At the PBE+D3(BJ) level, In3AlAs4 (R3m) (-0.8% biaxial strain in the (0001) plane) shows a cell volume per atom of 27.0 Å^3/atom.

At the DFT-PBEsol level, CuCo5 (No. 189) (uniaxial strain ∥ [1-100]: +3.6%, transverse dimensions constant) shows a total magnetic moment per atom of 1.39 μB/atom.

At the DFT-PBEsol level, PbGeC2 (No. 115) (+2% uniaxial strain parallel to [110]) (remark: without LO-TO splitting) shows a top zone-centre optical mode of 623 cm^-1.

At the HSE06@PBE level, W2MoO9 (Cmmm) (+0.75% shear strain between [001] and [010]) shows a theoretical bandgap of 1.85 eV.